Simulation summary

[PBEsol on HSE06 geometries] ordered Hf0.5Zr0.5O2 [Pc], Ag_{Hf} center, polar orthorhombic phase, Hf and Zr in alternate (001) planes, charge -2, spin 1/2, about C1 symmetry, nucleus: Zr with 7 O at 2.05 to 2.24 Å, 3.44 Å from the atom with the most spin (remark: hardly checked against measurements for such a metal; the isotropic part lacks core polarization): anisotropic component (A∥ − A_iso)/2 of the ⁹¹Zr hyperfine tensor = -0.29 MHz
[r²SCAN] hafnium [P63/mmc], C_{i} center, most stable site, C next to 6 Hf: ħω_min of the three C normal modes (frozen host) = 72 meV, intermediate ħω of the three localized C modes in a rigid host lattice = 72 meV, highest C vibrational frequency ħω in the rigid-lattice approximation = 72 meV
[LDA] tetragonal (P42/nmc) phase of HfO2 doped with Y on 6.25% of cation sites, with 1.56% of the O sites vacant for charge compensation, clamped to the polar phase's (001) plane at +2% biaxial strain, in its own lowest orientation, one quasi-random Hf30Y2O63 cell (remark: the same calculation in r2SCAN+rVV10 missed its lab check; the tetragonal cell is distorted, and is tetragonal only on average): relative energy with respect to the ferroelectric Pca2_1 film = 24.7 meV per formula unit
[CCSD(T)//ωB97X-D3(BJ)] gas-phase dissociative electron attachment e⁻ + SnH3(NHtBu) → SnH3⁻ + NHtBu (remark: not checked against measurements): thermochemical threshold Eth(0 K) = 1.07 eV
[PBEsol] molybdenum [Im-3m], ordered alloy with Ga on 1 of 16 Mo sites, neutral Mo15Ga cell of symmetry Pm-3m, in tension along [100], other stresses relaxed (remark: not checked against measurements; earlier instabilities weren't tested): ideal tensile strength (ITS, first local maximum in true stress) = 24.6 GPa, critical engineering strain εc at peak tensile stress = 12.5 %, relative change in theoretical tensile strength σth vs. the pure host = -18.2 %
[LDA] BaTiO3 (perovskite, 8 f.u. cell, 1 Mg in place of Ti, 2 La in place of Ba), lowest arrangement found, stress-free, space group Amm2, pseudocubic axes a ≤ b ≤ c, single domain at 0 K and fixed strain (remark: the same calculation in r2SCAN+rVV10 missed its lab check; functionals disagree on whether it's polar; the cell is polar, so this may be a frozen ferroelectric's response): ΔD/(ε0 ΔE) along a between E = ±1 MV/cm = 168, induced polarization along the a axis at E = 1 MV/cm = 14.75 μC cm⁻², capacitive energy density at an a-axis electric field of 1 MV/cm = 5.01 J/cm³
[r2SCAN+rVV10//rev-vdW-DF2] N2H4(a) → NH2NH(a) + H(a) on Ru(10-15) precovered with 1.2 2,4-dimethylpentadienyl/nm², 1.69 nm² cell, dmpd: 2,4-dimethylpentadienyl (remark: the same calculation in rev-vdW-DF2 missed its lab check on clean surfaces' barriers): activation barrier relative to the adsorbed reactant = 0.61 eV, reverse activation energy relative to the separately adsorbed products = 1.39 eV
[transition-state theory with Eckart tunneling on ωB97M-V//ωB97X-D3(BJ)] gas-phase formation of Nb(NH2NH)(CH3)3Cl and HCl from Nb(CH3)3Cl2 and N2H4 by protonolysis (remark: this method missed its lab check on rates; a lower saddle may exist; a far lower saddle may exist; another path may be far faster): log10 k at 100 °C (high-pressure limit, k in cm³ molecule⁻¹ s⁻¹) = -19.5, log10 k at 200 °C (high-pressure limit, k in cm³ molecule⁻¹ s⁻¹) = -18.5, log10 k at 300 °C (high-pressure limit, k in cm³ molecule⁻¹ s⁻¹) = -17.8, log10 k at 400 °C (high-pressure limit, k in cm³ molecule⁻¹ s⁻¹) = -17.2
[LAK on r2SCAN geometries] Ge:O (Fd-3m, [O] = 6.8×10²⁰ cm⁻³, 1.56% of Ge sites), periodic array of neutral dopants, at the undoped r2SCAN lattice, site symmetry mm2, no spin-orbit coupling, conduction band edge taken at L (remark: not checked against measurements; another form is close in energy, and other methods may prefer it): shift on doping of the fourth-lowest level into which the valence band edge splits = 0.492 eV, spectral weight of the fourth-lowest level into which the valence band edge splits = 16 %
[RPBE//rev-vdW-DF2] AlI3* dissociation to AlI2* and I* on the Al/Ir-terminated IrAl(110) surface at a preadsorbed F coverage of 9.8 nm⁻², 1.02 nm² cell (remark: the surface itself rearranges; the layer rearranges into a higher form than its reference, and a lower one may exist; an adsorbate has partly split; it may split as it lands; a ligand has nearly left the adsorbed molecule; the layer has a lower arrangement that the search missed; the barrier may be too high, as the path starts above the reactants' lowest state; the saddle has no imaginary mode on a rigid slab; the search may have missed a lower arrangement of the layer; may include a further rebuilding of the surface): activation barrier relative to the adsorbed reactant = 0.26 eV
[PBEsol on HSE06 geometries] α-Al2O3 [R-3c], interstitial Pt, charge +1, spin 1/2, about C1 symmetry, nucleus: Al with 6 O at 1.84 to 2.01 Å, 4.0 Å from the atom with the most spin: ²⁷Al quadrupolar coupling constant = 2.29 MHz, integrated spin magnetization in the atom's Voronoi volume = 0.007 electrons
[HSE06 on r2SCAN+rVV10 geometries] Ca-substituted wurtzite ZnO (8.33% cation-site substitution), (0001) film at 0% biaxial strain, one quasi-random Zn44Ca4O48 cell (remark: this method missed its lab check): calculated E_gap (counting any defect levels) = 2.8 eV
[HSE06] oxygen vacancy in amorphous indium–gallium–zinc oxide (In:Ga:Zn atomic ratio 5:1:3) (remark: a learned potential made the glass; probably too shallow; leaves out levels buried in the valence band; some of its traps are shallow in r2SCAN, and may ionise in a larger cell): σ(occupied KS defect level) over sites, q = 0 = 0.31 eV
[PBEsol] hydroxylated monoclinic HfO2(-111), with 2.3 terminal OH and 2.3 bridging OH per nm², band of the scissor of CH2 bonded to C and Si (one mode per cell) at the reacting site after the step O-H* + Si(nPr)Cl3 → O-Si(nPr)Cl2* + HCl, 1.3 nm² cell (remark: not checked against measurements; the product may have lower forms; rough, from few k-points): IR band intensity per simulation cell (sum over both field directions parallel to the surface) = 3.1 km/mol
[HSE06] wurtzite zinc(II) oxide [P63mc], Sn_{Zn}–Cu_{Zn} pair, charge +2, spin 1/2, about C1 symmetry, nucleus: Cu with 4 O at 1.89 to 2.30 Å, part of the defect and with the most spin (remark: transition-metal guests' couplings missed their lab check; the orbital term is left out, and may be large): axial hyperfine parameter b of copper-63 (A∥ = a_iso + 2b) = -287 MHz
[r²SCAN] amorphous indium gallium zinc oxide with an atomic ratio of In:Ga:Zn = 2:1:3, O atom (bonded to 3 In and 1 Ga; 3.06 Å from the defect) at interstitial H (charge +1; as a hydroxyl; nearest metals Ga at 2.4 Å, Zn at 2.6 Å, Zn at 2.7 Å, In at 2.7 Å and Ga at 3.0 Å) (remark: not checked against measurements; a learned potential made the glass; without the cell's charged background, about 0.2 eV higher per unit of positive charge; with the core hole its sign may differ): initial-state O 1s binding energy relative to the average for oxygen in the defect-free film = 0.03 eV, initial-state O 1s core-level shift (CLS) from the same atom's binding energy in the pristine structure = 0.16 eV